Q: What does PBE+SOC give for a sheet of GeS (on the lattice of SnS)?
A: The electron affinity is 3.66 eV.

Q: What does HSEsol give for a 2D sheet of hafnium trisulfide (HfS3)?
A: The electron affinity is 4.67 eV.

Task: estimate the r²SCAN result for a 2D sheet of germanium diselenide (GeSe2) (fixed TiSe2 cell).
Answer: electron affinity 5.63 eV

Task: estimate the BLYP result for a 2D sheet of VReS4 (+1% equibiaxial in-plane strain).
Answer: electron affinity 4.44 eV

Q: What does PBEsol give for a 2D sheet of TeMoO6 (remark: doubtful)?
A: The electron affinity is 7.98 eV.

Task: estimate the revPBE result for a 2D sheet of HgZnCl4 (uniaxially strained in-plane by +1.5%, normal to a shortest lattice vector).
Answer: electron affinity 4.95 eV

Task: estimate the PBEsol result for a 2D sheet of ZrPtS4 (uniaxially strained in-plane by +1%, normal to a shortest lattice vector).
Answer: electron affinity 5.20 eV

Q: What does PW91 give for a 2D sheet of magnesium bromide (MgBr2)?
A: The electron affinity is 2.70 eV.

Q: What does PBE+D3(BJ) give for a 2D sheet of Bi6SSe2Te6 (remark: doubtful)?
A: The electron affinity is 4.34 eV.

Task: estimate the PBE result for a 2D sheet of HfZrSnS6 (+2.4% equibiaxial in-plane strain).
Answer: electron affinity 5.99 eV

Q: What does HSE06@PBE give for a 2D sheet of MoSeTe (uniaxially strained in-plane by +1.2%, normal to a shortest lattice vector)?
A: The electron affinity is 3.57 eV.

Task: estimate the PBEsol result for a 2D sheet of Bi5SbSeTe8.
Answer: electron affinity 4.53 eV

Task: estimate the PBEsol result for a 2D sheet of Sb4Se3Te3 (-1.5% equibiaxial in-plane strain).
Answer: electron affinity 4.74 eV

Q: What does PBE give for a 2D sheet of PbSnCl4 (fixed PbSnBr4 cell)?
A: The electron affinity is 4.40 eV.

Task: estimate the BLYP result for a 2D sheet of indium(III) iodide (InI3).
Answer: electron affinity 4.47 eV

Q: What does r²SCAN give for a sheet of Sb2STe2 (+1.2% biaxial strain in its plane)?
A: The electron affinity is 4.42 eV.

Q: What does r²SCAN give for a 2D sheet of In2ClBr (remark: doubtful)?
A: The electron affinity is 2.46 eV.

Task: estimate the PBEsol result for a 2D sheet of BiSbTe3 (+3.2% equibiaxial in-plane strain).
Answer: electron affinity 4.88 eV

Task: estimate the BLYP result for a sheet of TlGaSSe (remark: doubtful).
Answer: electron affinity 4.71 eV

Task: estimate the MS2 result for a 2D sheet of vanadium disulfide (VS2).
Answer: electron affinity 5.86 eV

Q: What does HSE06@PBE give for a sheet of MgI2 (-1.6% uniaxial strain in its plane, at right angles to a shortest lattice vector)?
A: The electron affinity is 2.37 eV.

Q: What does HSE06@PBE give for a sheet of SnSiS2Se2 (+6% biaxial strain in its plane) (remark: doubtful)?
A: The electron affinity is 5.98 eV.

Task: estimate the PBEsol+D3(BJ) result for a 2D sheet of InGaSSe (remark: doubtful).
Answer: electron affinity 4.28 eV

Q: What does PBE0@PBE give for a 2D sheet of HfSn3Se6S2 (-0.75% equibiaxial in-plane strain)?
A: The electron affinity is 5.29 eV.

Task: estimate the PW91 result for a 2D sheet of SbAsN2 (+2.25% equibiaxial in-plane strain).
Answer: electron affinity 3.17 eV

Q: What does MS2 give for a 2D sheet of bismuth telluride (Bi2Te3) (+0.5% equibiaxial in-plane strain)?
A: The electron affinity is 4.48 eV.

Task: estimate the r²SCAN result for a 2D sheet of bismuth oxybromide (BiOBr).
Answer: electron affinity 4.60 eV

Task: estimate the RPBE result for a sheet of BiOI (+3% uniaxial strain along a shortest lattice vector, other dimensions held).
Answer: electron affinity 4.62 eV

Task: estimate the PBE+D3(BJ)+SOC result for a 2D sheet of indium monoselenide (InSe) (+1.5% equibiaxial in-plane strain).
Answer: electron affinity 4.73 eV

Task: estimate the revPBE result for a 2D sheet of Ga2SeS (-1% equibiaxial in-plane strain) (remark: doubtful).
Answer: electron affinity 3.71 eV

Task: estimate the PBE result for a sheet of CrI3.
Answer: electron affinity 4.53 eV

Q: What does PBE give for a 2D sheet of tungsten dioxide (WO2)?
A: The electron affinity is 4.97 eV.